Calculated properties

Task: estimate the r²SCAN molecular dynamics result for one impact of a neutral 50 eV Ar atom on bare silicon (100) with p(2×2) dimer buckling (θ$_i$ = 0°, b = 1.31 Å from Si at −0.7 Å and 0.90 Å from Si at −1.4 Å relative to the top, T$_{slab}$ = 0 K, depth positive below the host's top atom and negative above) (remark: one trajectory, not a mean).
Answer: gain in potential energy (at 24.4 fs) 19.75 eV, gain in potential energy (at 33.5 fs) 9.47 eV, gain in potential energy (at 91.1 fs) 30.91 eV, gain in potential energy (at 193.7 fs) 29.76 eV, gain in potential energy (at 244.7 fs) 28.48 eV and gain in potential energy (at 307.7 fs) 26.43 eV

Task: estimate the r²SCAN molecular dynamics result for the recoil ejection of TiO4 from the surface of initially bare TiN(100), then modified (added O: 8.4 per nm²) (kick along the outward normal to the group TiO4 as a whole with ligands that it shared with its neighbours, which has 1 Ti-N and 4 O-Ti bonds to the surface and whose Ti lies 0.25 Å below the highest atom, 0.71 nm² cell at 0 K, one trajectory after a recoil of 29.64 eV).
Answer: gain in potential energy (at 7.59 fs) 5.39 eV, gain in potential energy (at 16.56 fs) 10.79 eV, gain in potential energy (at 26.88 fs) 13.53 eV, gain in potential energy (at 39.61 fs) 17.87 eV, gain in potential energy (at 58.99 fs) 22.26 eV and gain in potential energy (at 81.07 fs) 23.61 eV